Computed values

rev-vdW-DF2 gives the band of the bend of OH bonded to two Al and Mo (one mode per cell) at the reacting site before the step O-H* + (O)2MoF4* → (O)3MoF3* + HF (earlier: MoF6 binds at O-H and loses F as HF, then the grafted group loses F as HF to another O-H) on hydroxylated α-Al2O3(0001) surface with 15.3 bridging OH groups per nm² (in-plane cell area of 1.4 nm²) (remark: not checked against measurements; less sure, as it couples to atoms that were held) an out-of-plane IR intensity per cell of 5.5 km/mol.
ωB97X-D3(BJ) gives the gas-phase adduct of Ti(NH2)F3 with NH3 preceding protonolysis to Ti(NH2)2F2 and HF (spin singlet) a separation of the hydrogen and fluorine atoms between which the reaction forms a bond of 2.74 Å and a MBO(H–F) for the bond formed during the reaction of 0.00.